First-principles data

1. Si, Li(i)-Au(Si) associate, charge +1, spin 3/2, about C3v symmetry, nucleus: Si with 4 Si at 2.34 to 2.35 Å, 6.08 Å from the atom with the most spin, mean of 3 alike: DD-PBE0 on HSE06 geometries (remark: the ground state is unsure) integrated spin magnetization in the atom's Voronoi volume 0.031 electrons